DFT results

r2SCAN+DMFT at 300 K with a fixed double counting gives hexagonal Sc2Mn3Si (P63/mmc) (double counting: fixed, bands: r2scan, kelvin: 300) a magnetic-ion contribution to the states at the poorer edge of the DMFT gap (0 if there is no gap or a wide band sets it) of 0.00 %.
r2SCAN+U gives Li2MgO2 (Ibca) (no spin) a ρ_calc of 2.34 g/cm^3.
SCAN gives hexagonal BaCaSi (P-62m) a formation energy of -0.44 eV/atom.
r2SCAN+rVV10 gives orthorhombic Ti2CO2 (Pmn21) a formation energy of -2.35 eV/atom.
r2SCAN+U predicts that tetragonal NiPdF4 (P4/mmm) has a formation energy of -1.65 eV/atom.
HSE06 gives trigonal Ba4CoO4S (P3m1) a calculated band gap of 2.92 eV.
r2SCAN+rVV10 predicts that YRhOsS5 (C2/m) has a ρ_calc of 6.29 g/cm^3, an E_hull (compound itself excluded from the hull) of 83 meV/atom and a cohesive energy of 5.34 eV/atom.
r2SCAN+U gives Ni5O4(AsO4)2 (C2) a cell volume per atom of 10.6 A^3/atom.
r2SCAN+U predicts that monoclinic Sr3MnO5 (C2/c) has a ρ_calc of 5.22 g/cm^3 and an E_hull (compound itself excluded from the hull) of 33 meV/atom.
r2SCAN+rVV10 gives rhombohedral NiScGa2S5 (R3m) a ρ_calc of 3.74 g/cm^3, an E_hull (compound itself excluded from the hull) of 46 meV/atom, a cohesive energy of 4.50 eV/atom and an electronic density of states at the Fermi level N(EF) of 0.24 per eV per atom.
r2SCAN+U gives monoclinic ScCrF5 (P21/m) (remark: the magnetic order is undecided) a maximum atomic magnetic moment μ_max of 3.05 μB, a saturation magnetization of 0.45 T and a min(E_non-FM) − EFM of 0.0 meV per magnetic atom.
r2SCAN+U predicts that monoclinic bismuth manganese trioxide (BiMnO3) (P21/c) has a ρ_calc of 8.44 g/cm^3 and an E_hull (compound itself excluded from the hull) of 35 meV/atom. As measured, BiMnO3 (perovskite) has a density of 8.43 g/cm³ (from unit-cell volume).
r2SCAN gives triclinic Zr3Sb2O10 (P-1) a ρ_calc of 6.00 g/cm^3, an E_hull (compound itself excluded from the hull) of 38 meV/atom and a cohesive energy of 6.18 eV/atom.
r2SCAN gives trigonal Na2Ba12Ni7O27 (P321) a B0 of 106 GPa.
r2SCAN+U predicts that trigonal La7Ti4OsO21 (P-3c1) has a formation energy of -3.44 eV/atom.
r2SCAN gives Sc3Ni8Zn3Al2 (Pm-3m) a cell volume per atom of 13.0 A^3/atom.
r2SCAN gives tetragonal Nd2ScGe2 (P4/mbm) (remark: 4f moments left out) a maximum atomic magnetic moment μ_max of 0.18 μB, a saturation magnetization of 0.05 T, a Fermi-level spin polarization magnitude of 8 % and a min(E_non-FM) − EFM of 9 meV per magnetic atom.
r2SCAN+D4 gives triclinic C16H2O6N16Se18S2 (P-1) a ρ_calc of 3.10 g/cm^3 and an E_hull (compound itself excluded from the hull) of 433 meV/atom.
r2SCAN predicts that orthorhombic Cs2NaOsO6 (Fmm2) has a ρ_calc of 5.62 g/cm^3, an E_hull (compound itself excluded from the hull) of 57 meV/atom and a cohesive energy of 4.15 eV/atom.
r2SCAN predicts that orthorhombic Sc2Ir5AlB2 (Pmmm) has a shear modulus of 77 GPa and a Young's modulus E of 208 GPa.
r2SCAN+U gives SrZnNiO3 (Pmmm) a formation energy of -1.89 eV/atom.
r2SCAN gives orthorhombic ScFeSi(101) (Pnma) a surface formation energy of 1.71 J m⁻².
r2SCAN+rVV10 predicts that monoclinic La2Ni2Se5 (C2) has a calculated band gap of 0.00 eV.
r2SCAN gives AlGe2MoN5 (Imm2) a net magnetic moment μ of 0.00 μ_B/atom.